Simulation summary

Formula	Symmetry	Case	Theory	Result
UFe2CSi	Cmcm	-	HSE06	density of states within about 0.4 eV of the Fermi level 0.271 states/eV per atom; spin polarisation near the Fermi level -40.58 %; largest spin moment on one atom 1.533 μB
YCu4P2	P42/mnm	neutral P-on-Cu antisite, 28-atom cell	r²SCAN	density of states within about 0.4 eV of the Fermi level 0.239 states/eV per atom